At the r²SCAN level, one added atom of silver in ruthenium silicide RuSi in Pm$\bar{3}$m, cubic (having taken the site of one Si, which it pushed off) shows a magnetic moment of Ag of 0 μB, a relaxation volume of 29.0 Å³, a shortest Ag-Si distance of 2.63 Å and a shortest Ag-Ru distance of 2.67 Å.